Mg4IrPdGe2 (P-6m2, #187), tin-on-germanium substitution (SnGe) (next to 3 Ir), 25% Sn doping | r²SCAN | lattice parameter a 4.406 Å | c-axis lattice parameter 8.590 Å | average bond length at the dopant site (3 nearest neighbors) 2.544 Å | relative change in mean atomic volume 3.165 %
ZnGa4Al5 (P2/m, #10) | GGA-PBEsol | lattice parameter a 2.888 Å | unit cell dimension b 2.887 Å | c-axis lattice parameter 19.67 Å | D_calc 4.854 g/cm3 | average nearest-neighbor distance 2.817 Å | conventional unit cell angle β 90.31 degrees
CsZnBr3 (C2/m, #12) | HSE | lattice parameter a 12.75 Å | unit cell dimension b 10.29 Å | c-axis lattice parameter 5.887 Å | D_calc 3.769 g/cm3 | average nearest-neighbor distance 2.673 Å | conventional unit cell angle β 91.75 degrees
ZrTa4Co (P4/mmm, #123) | GGA-PBEsol | lattice parameter a 3.215 Å | c-axis lattice parameter 9.856 Å | D_calc 14.24 g/cm3 | average nearest-neighbor distance 2.769 Å | mean Ta–neighbor distance (12 nearest neighbors) 2.923 Å
In2Al4AsSb5 (P1), Sn substituting for In (next to 1 As and 3 Sb), 1 in 4 | r²SCAN | lattice parameter a 4.394 Å | unit cell dimension b 7.266 Å | c-axis lattice parameter 11.59 Å | average bond length at the dopant site (4 nearest neighbors) 2.843 Å | relative change in mean atomic volume 0.785 %
Heusler FeCo₂Si, sodium atom occupying a cobalt lattice site, 1 in 16 | r²SCAN | lattice parameter a 5.637 Å | average bond length at the dopant site (8 nearest neighbors) 2.518 Å | relative change in mean atomic volume 2.011 %
PtS (P4_2/m, #84), molybdenum-on-platinum substitution (MoPt) (site 3 of 3), 1/16 substitution | r²SCAN | lattice parameter a 6.457 Å | c-axis lattice parameter 6.681 Å | average bond length at the dopant site (4 nearest neighbors) 2.471 Å | relative change in mean atomic volume 1.205 %
ScAs3S6 (P2_1/m, #11), antimony-on-arsenic substitution (SbAs) (site 3 of 3), 1/12 substitution | r2SCAN+D3(BJ) | lattice parameter a 10.85 Å | unit cell dimension b 3.537 Å | c-axis lattice parameter 11.45 Å | average bond length at the dopant site (5 nearest neighbors) 2.684 Å | relative change in mean atomic volume 1.257 %
Mg2Pd5Al (Pbam, #55), cadmium-on-magnesium substitution (CdMg), 1/8 substitution | r²SCAN | lattice parameter a 5.455 Å | unit cell dimension b 10.64 Å | c-axis lattice parameter 4.137 Å | average bond length at the dopant site (12 nearest neighbors) 2.826 Å | relative change in mean atomic volume 0.772 %
RbNaMgO2 (C2/c, #15) | HSE | lattice parameter a 6.782 Å | unit cell dimension b 10.10 Å | c-axis lattice parameter 5.512 Å | D_calc 3.437 g/cm3 | average nearest-neighbor distance 2.242 Å | conventional unit cell angle β 122.6 degrees
V2CrB6 (P6/mmm, #191), zirconium-on-vanadium substitution (Zr_{V}), 1/12 substitution | r²SCAN | lattice parameter a 5.174 Å | c-axis lattice parameter 3.077 Å | average bond length at the dopant site (12 nearest neighbors) 2.373 Å | relative change in mean atomic volume 2.103 %
MgGeP2 (I-42d, #122), silver-on-germanium substitution (AgGe), 12.5% Ag doping | r²SCAN | lattice parameter a 5.757 Å | c-axis lattice parameter 10.73 Å | average bond length at the dopant site (4 nearest neighbors) 2.463 Å | relative change in mean atomic volume 1.071 %
SrP2 (P2_1/c, #14), arsenic-on-phosphorus substitution (AsP) (site 2 of 3), 1/24 substitution | r²SCAN | lattice parameter a 6.161 Å | unit cell dimension b 11.96 Å | c-axis lattice parameter 7.520 Å | average bond length at the dopant site (2 nearest neighbors) 2.350 Å | relative change in mean atomic volume 0.434 %
CaAuAs (P31m, #157) | r²SCAN | lattice parameter a 7.187 Å | c-axis lattice parameter 4.247 Å
V2W3N5 (Cm, #8) | r²SCAN | lattice parameter a 7.389 Å | unit cell dimension b 2.823 Å | c-axis lattice parameter 9.633 Å
Mg2ZnO3, thin (001)-oriented layer, ~13 Å thick ({100} of the parent cubic lattice) | GGA-PBEsol | lattice parameter a 2.994 Å | average nearest-neighbor distance 2.106 Å | vertical distance between the top and bottom atoms 10.58 Å
Hf3Ti2Ge3 (P6_3/mcm, #193) | r²SCAN | lattice parameter a 7.806 Å | c-axis lattice parameter 5.333 Å
NbMoSe2Te2 (P-6m2, #187), bromine-on-tellurium substitution (BrTe), 1/8 substitution | r2SCAN+rVV10 | lattice parameter a 3.489 Å | c-axis lattice parameter 13.29 Å | average bond length at the dopant site (3 nearest neighbors) 2.600 Å | relative change in mean atomic volume -2.149 %
MnP-type PtSi, lead-on-silicon substitution (PbSi), 6.25% Pb doping | GGA-PBEsol | lattice parameter a 5.673 Å | unit cell dimension b 3.616 Å | c-axis lattice parameter 5.969 Å | average bond length at the dopant site (8 nearest neighbors) 2.796 Å | relative change in mean atomic volume 2.779 %
FePd5, thin (010)-oriented layer, ~11 Å thick | GGA-PBEsol | lattice parameter a 3.829 Å | unit cell dimension b 3.883 Å | average nearest-neighbor distance 2.652 Å | vertical distance between the top and bottom atoms 9.393 Å
Cu2FeSiSe4 (Fmm2) | GGA-PBEsol | lattice parameter a 7.743 Å | unit cell dimension b 7.747 Å | c-axis lattice parameter 10.86 Å
Y4PSe2S (P2/m, #10), chlorine-on-sulfur substitution (ClS), 1/4 substitution | r²SCAN | lattice parameter a 6.941 Å | unit cell dimension b 4.004 Å | c-axis lattice parameter 7.033 Å | average bond length at the dopant site (6 nearest neighbors) 2.907 Å | relative change in mean atomic volume 0.273 %
Na2Cd2PBi (Cm) | GGA-PBEsol | lattice parameter a 8.180 Å | unit cell dimension b 4.782 Å | c-axis lattice parameter 8.194 Å | D_calc 5.613 g/cm3 | average nearest-neighbor distance 2.788 Å | mean Bi–neighbor distance (8 nearest neighbors) 2.996 Å
Cd4SnGeO8 (C2/m, #12) | r²SCAN | lattice parameter a 11.28 Å | unit cell dimension b 6.332 Å | c-axis lattice parameter 6.268 Å